CoPdSb2 (#164) (compare: mixture) was studied in BEEF-vdW, where its formation energy in BEEF-vdW equals -0.206 eV per atom, its spread of the formation energy over BEEF-vdW's ensemble equals 0.127 eV per atom, its spread of the energy above the mixture of its competing phases equals 40 meV per atom and its share of the ensemble in which it lies below the mixture of its competing phases equals 33 %.
strontium dialuminate (#15) (compare: mixture) was studied in BEEF-vdW, where its formation energy in BEEF-vdW equals -3.106 eV per atom, its spread of the formation energy over BEEF-vdW's ensemble equals 0.368 eV per atom, its spread of the energy above the mixture of its competing phases equals 19 meV per atom and its share of the ensemble in which it lies below the mixture of its competing phases equals 77 %.
SrPd2Pt3 (#191) (compare: mixture) was studied in BEEF-vdW, where its formation energy in BEEF-vdW equals -0.530 eV per atom, its spread of the formation energy over BEEF-vdW's ensemble equals 0.108 eV per atom, its spread of the energy above the mixture of its competing phases equals 1 meV per atom and its share of the ensemble in which it lies below the mixture of its competing phases equals 100 %.
Within BEEF-vdW, ordered Hf0.25Zr0.75N (#166) (compare: mixture) is found to have a formation energy in BEEF-vdW of -1.657 eV per atom, a spread of the formation energy over BEEF-vdW's ensemble of 0.237 eV per atom, a spread of the energy above the mixture of its competing phases of 11 meV per atom and a share of the ensemble in which it lies below the mixture of its competing phases of 3 %.